compound & case & method & remark & result \\
\hline
silylation channel of the gas-phase GeCl4 + Si2H6 reaction leading to GeCl3SiH3 + SiH3Cl & - & r²SCAN-D4//ωB97X-D3(BJ) & not checked against measurements & molar reaction enthalpy Δ_rH at T = 298 K -51.7 kJ/mol \\
TiI4* + AlI3* → AlI4* + TiI3* on Al3Ti(110) (Al termination) & - & r²SCAN+rVV10//rev-vdW-DF2 & the same calculation in rev-vdW-DF2 missed its lab check; may include the slab's own magnetism; the program warned about an electronic state; close to its periodic image, so may depend on the cell's size; only an estimate, as no saddle converged; further bonds break past the saddle & E_TS − E_IS, with the reactants adsorbed separately as the initial state 1.69 eV \\
gaseous SiCl4(NMe3) & - & PBE0-D3(BJ) & - & d(Si-Cl), centre to ligand 2.023 Å; d(Si-N), centre to ligand 3.374 Å; intrinsic atomic orbital charge on the central Si 1.13 e; Bader partial charge on the Si centre 2.96 e \\
CH2CO* dissociation to CHCO* + H* at the (110) surface of tungsten & - & harmonic transition-state theory on optB88-vdW//rev-vdW-DF2 & the same calculation in rev-vdW-DF2 missed its lab check on barriers & 200 °C forward rate constant, log10(k/s⁻¹) 8.0; 300 °C forward rate constant, log10(k/s⁻¹) 8.9; 400 °C forward rate constant, log10(k/s⁻¹) 9.5; common logarithm of the rate constant of the back reaction in s⁻¹ per site, at 300 °C and unit coverages 2.5; log10 of the reaction probability per gas-surface collision at 300 °C 0.0 \\
polar orthorhombic (Pca2_1) ZrO2, Ge on 6.25% of cation sites, dopants filling adjacent cation planes in turn, planes normal to the polar phase's c axis & Zr30Ge2O64 cell, zero applied stress, homogeneous P reversal with polar → spacer and spacer → polar layer transformation & r²SCAN+rVV10 & this method missed its lab check; real films switch at far lower fields & intrinsic coercive field for forward switching, from the steepest slope of the energy path 5.1 MV/cm; intrinsic switching field from the maximum slope of the energy path, backward 7.1 MV/cm \\
vacuum-separated ZrO2 (101) slab containing 5 cation planes and constructed from the tetragonal structure (space group P42/nmc) & (a, b, c) = (3.6, 3.6, 5.2) Å for indexing, 2:1 F-for-O exchange on both faces, 1 O replaced per face per 45 Å² cell & r²SCAN+rVV10 & not checked against measurements & surface excess stress parallel to the cell edge of length 7.19 Å (positive values indicate tension) 2.46 N/m; surface stress component perpendicular to the 7.19 Å axis (positive in tension) 3.38 N/m; shear surface stress along the 7.19 Å cell edge (absolute value) 0.57 N/m \\
amorphous InGaZnO4 generated with a cooling rate of 270 K/ps & O atom (bonded to 1 In, 1 Ga and 2 Zn; 2.65 Å from the defect) at an O vacancy (charge 0; the missing O was bonded to 1 Ga and 2 Zn; nearest metals Ga at 1.5 Å, Zn at 1.7 Å, Zn at 1.9 Å, Ga at 2.7 Å and Ga at 2.7 Å) & LAK on r²SCAN geometries & such values missed their lab check; a learned potential made the glass; includes a lasting rearrangement of the glass & NQCC C_Q for ¹⁷O -2.14 MHz \\
SiOCH, modeled as methylated amorphous SiO2 with 2.8 Si-CH3 and 1.4 OH per nm² & methanesulfonic acid adsorbed, 1.45 nm² supercell & ωB97M-V//r²SCAN+rVV10 & not checked against measurements; one patch of a glass that a learned potential made; the slab may have a lower form & E_ads of the molecule (negative = bound) -1.00 eV \\
amorphous In-Ga-Zn oxide (In:Ga:Zn = 2:1:2) & Zn atom (neighbours O at 1.94, 1.95 and 1.96 Å; H at 1.69 Å; nearest metal In at 2.90 Å; 1.69 Å from the defect) at an O vacancy holding one H (charge +1; as H on metal; the missing O was bonded to 3 In and 1 Zn; nearest metals Zn at 1.8 Å, In at 2.2 Å, In at 2.4 Å, In at 2.6 Å and In at 3.2 Å) & LAK on r²SCAN geometries & such values missed their lab check; a learned potential made the glass; the sign means little, as η is near 1 & QCC C_Q for Zn-67 16.3 MHz; asymmetry η_Q of the quadrupole coupling tensor 0.94 \\
SiHMe3 adsorbed on β-Si3N4(0001) with 6.0 OH and 6.0 NH per nm² & adsorbed without dissociation, 0.67/nm² & ωB97M-V//r²SCAN+rVV10 & not checked against measurements; the surface is metastable, as it has a lower form & adsorption energy (negative if bound) -0.64 eV \\
solid Rh(hfac)(C2H4)2 & molecular crystal, space group Pnma, 4 formula units per primitive cell & r²SCAN-D4//rev-vdW-DF2 & the same calculation in rev-vdW-DF2 missed its lab check on differences between like compounds & E_sub (no ZPE or thermal corrections) 91.5 kJ/mol; solid-to-gas enthalpy change at 298 K 86.0 kJ/mol; D4 dispersion contribution to the static sublimation energy 56.2 kJ/mol \\
wurtzite Al0.75Sc0.25N with substitutional Zn (4.17% of cations) and substitutional O (4.17% of anions) & stress-free, Al34Sc12Zn2N46O2 SQS supercell, one configuration & HSE06 & the same calculation in r2SCAN+rVV10 missed its lab check & kt2 (electromechanical coupling) 16.5 % \\
aluminum-doped wurtzite Ga0.75Sc0.25N (16.7% of cation sites) & stress-free, Ga28Sc12Al8N48 SQS supercell, one configuration & HSE06 & not checked against measurements & kt2 (electromechanical coupling) 8.4 % \\
clean Co(0001) & tetrakis(dimethylamido)titanium adsorbed, surface cell area 0.84 nm², p = 10 Pa & transition-state theory on r²SCAN+rVV10 & crowded by its periodic images & log₁₀ of the equilibrium fractional surface coverage of the undissociated molecule at 250 °C, reactions excluded 0.0 \\
bare (101) surface of anatase TiO2 & ordered monolayer of the thiol C12H10S (R-SH → RS* + H*, R = biphenyl-4-yl, H* on a surface anion) & r²SCAN+rVV10 on rev-vdW-DF2 geometries & not checked against measurements; a small difference, which magnifies errors; at one density or more, protons moved, so the layer isn't quite the equation's product & reaction energy per additional molecule as coverage goes from 2.58 to 3.45 nm⁻² (negative if favourable) -1.1 eV; reaction energy per additional molecule as coverage goes from 3.45 to 5.17 nm⁻² (negative if favourable) -0.2 eV \\
TiO2:Y,W (rutile, 2 Y_Ti + 1 W_Ti in 8 f.u.) & Imm2 symmetry, lowest in energy of the configurations tested, relaxed at zero stress & HSE06 on r²SCAN+rVV10 geometries & not checked against measurements & calculated band-gap energy 4.05 eV \\
the reaction MoO2Br2* → MoO2Br* + Br* on Si-terminated hexagonal MoSi2(10-11) & - & optB88-vdW//rev-vdW-DF2 & this method puts whole depositions too far uphill; the surface itself rearranges & surface reaction energy ΔE, each adsorbate in its own cell -0.54 eV \\
lutetium-doped wurtzite Al0.83Sc0.17N (2.08% of cation sites) & zero stress, single Al39Sc8LuN48 SQS, homogeneous polarization switching via the nonpolar h-BN-like phase & PBEsol & the same calculation in r2SCAN+rVV10 missed its lab check; real films switch at far lower fields & intrinsic coercive field for forward switching, from the steepest slope of the energy path 16.8 MV/cm; intrinsic switching field from the maximum slope of the energy path, backward 17.0 MV/cm \\
the gas-phase dissociation B(AsH3) → B + AsH3 & - & B2GP-PLYP-D3(BJ)//ωB97X-D3(BJ) & not checked against measurements & BDE at 0 K 0.22 eV \\
SiO2 cluster model Si(OSiH3)2(OH)-OH in the intermediate state of its Si–O bond-breaking reaction with F⁻ in water & 3 further explicit waters, etchant at 1 mol/L, associative path; at this point: adduct & ωB97M-V/SMD//B3LYP-D4 & - & Wiberg index of the scissile Si–O bond to the leaving group 0.68; IAO charge on the central Si atom 1.90 e; intrinsic atomic orbital (IAO) charge of the departing oxygen -0.88 e; Si-F Wiberg bond order (new bond) 0.46 \\
wurtzite OZn & Mg_i migration, path: the lowest for long-range travel within one plane, charge +2 & r2SCAN & a rival form or path lies close; not checked against measurements & E_m(ΔV/V_0 = -1.5%, hydrostatic strain) 0.943 eV; E_m(ΔV/V_0 = +1.5%, hydrostatic strain) 0.887 eV; migration energy at -2% biaxial strain in the (001) plane 0.912 eV; migration energy at +2% biaxial strain in the (001) plane 0.898 eV; minimum hopping barrier among orientations at ε = -1% under uniaxial stress σ ∥ [100] 0.896 eV; minimum hopping barrier among orientations at ε = +1% under uniaxial stress σ ∥ [100] 0.895 eV \\
bare TiN(100) & reaction MoO2Cl2 → MoO2Cl* + Cl* at a full inhibitor layer of ethanethiol (bound by EtSH → C2H5S* + ½ H2; 5.0 per nm²), less one molecule per cell,, 1.78 nm² cell & optB88-vdW//r²SCAN+rVV10 & not checked against measurements; from a constrained structure, not a true saddle; the inhibitors move aside, over an unknown barrier & transition-state energy relative to the separated reactants -2.00 eV; E_TS(inhibited) − E_TS(uninhibited), each at its best site 1.48 eV \\
the gas-phase dissociative electron attachment e⁻ + SnF(NH2)3 → SnF(NH2)2⁻ + NH2 & - & B2GP-PLYP-D3(BJ)//ωB97X-D3(BJ) & not checked against measurements & thermochemical threshold at 0 K 0.48 eV \\
gaseous GaMe2(OH2) & name: aquadimethylgallium & binary-encounter-Bethe (BEB) theory on Hartree-Fock orbitals with an ωB97M-V threshold & not checked against measurements & peak electron-impact total ionization cross section (TICS) 12.0 Å²; position of the maximum in the electron ionisation cross-section 72 eV \\
superlattice of alternating (110) layers of perovskite SrTiO3 and CaHfO3 & 1 and 1 cation planes in turn, stress-free, space group Ccc2, pseudocubic axes a ≤ b & PBEsol & not checked against measurements; omits the quantum motion that keeps real SrTiO3 non-polar & polar displacement parallel to a averaged over titanium sites 0.000 Å; mean Ti polar displacement ⟨u_b⟩ 0.000 Å; mean Ti polar displacement along the c axis 0.224 Å \\
gaseous CHFClI & name: chlorofluoroiodomethane & binary-encounter-Bethe (BEB) theory on Hartree-Fock orbitals with an ωB97M-V threshold & not checked against measurements & electron-impact total ionization cross section (TICS) at 10 eV 0.0139 Å²; electron-impact total ionization cross section (TICS) at 12 eV 0.644 Å²; electron-impact total ionization cross section (TICS) at 15 eV 2.07 Å²; electron-impact total ionization cross section (TICS) at 20 eV 4.41 Å²; electron-impact total ionization cross section (TICS) at 30 eV 7.63 Å²; electron-impact total ionization cross section (TICS) at 50 eV 10.2 Å² \\
gaseous Ir(MeCp)(cod) & name: (1,5-cyclooctadiene)(methylcyclopentadienyl)iridium & B2GP-PLYP-D3(BJ)//ωB97X-D3(BJ) & not checked against measurements; the ion is at best metastable & adiabatic electron affinity EA_ad -0.72 eV; negative-ion vertical detachment energy 0.28 eV \\
reaction Ru(chd)(CO)* → Ru(CO)* + chd* on Ru/Si-terminated CsCl-type RuSi(110) & chd: 1,3-cyclohexadiene & r²SCAN+rVV10//rev-vdW-DF2 & the same calculation in rev-vdW-DF2 missed its lab check; the path may rise further; only an estimate, as no saddle converged & transition-state energy relative to the adsorbed reactant 1.74 eV \\
perovskite SrTiO3 with 1 Ga for Ti and 1 interstitial H in 8 formula units & lowest arrangement found, stress-free, space group Pm, pseudocubic axes a ≤ b ≤ c, single domain at 0 K and fixed strain & LDA & the same calculation in r2SCAN+rVV10 missed its lab check; functionals disagree on whether it's polar; the cell is polar, so this may be a frozen ferroelectric's response; omits the quantum motion that keeps real SrTiO3 non-polar & dielectric constant along c between fields of ±1 MV/cm 140; polarization change ΔP along c under an applied field of 1 MV/cm 12.28 μC/cm2; W_st (1 MV/cm, E ∥ c) 4.62 J/cm³ \\
non-crystalline In-Ga oxide of metal composition In:Ga = 1:1 & O atom (neighbours Ga at 1.86 Å (which has 5 O), In at 2.05 Å (5 O), In at 2.24 Å (6 O)), undefected host, quenched structure no. 3 & LAK ΔSCF on r²SCAN geometries & not checked against measurements; a learned potential made the glass & ΔBE(O 1s) relative to the O mean in the defect-free film -0.26 eV \\
gaseous V(iPr)Cl3⁺ & rearranged, cation of: trichloro(isopropyl)vanadium & ωB97M-V//ωB97X-D3(BJ) & - & lowest-energy spin multiplicity 3 \\
m-HfO2(001)/a-SiO2 heterostructure & interstitial H (charge -1; 1.3 Å into the amorphous SiO2 from the interface; nearest its centre are H at 0.0 Å, Si at 1.4 Å and O at 2.2 Å) in a stack & PBEsol on HSE06 geometries & atoms' shifts narrowly missed their lab check; one small model of the interface & defect-induced initial-state ΔE_B(O 1s) for one atom at a distance of 2.6 Å from the defect center -0.36 eV; defect-induced initial-state ΔE_B(Si 2p) for one atom at a distance of 2.8 Å from the defect center -0.35 eV; defect-induced initial-state ΔE_B(Si 2p) for one atom at a distance of 3.1 Å from the defect center -0.98 eV; defect-induced initial-state ΔE_B(Si 2p) for one atom at a distance of 3.2 Å from the defect center -0.16 eV; defect-induced initial-state ΔE_B(O 1s) for one atom at a distance of 3.2 Å from the defect center -0.59 eV; defect-induced initial-state ΔE_B(Hf 4f) for one atom at a distance of 3.2 Å from the defect center -0.21 eV \\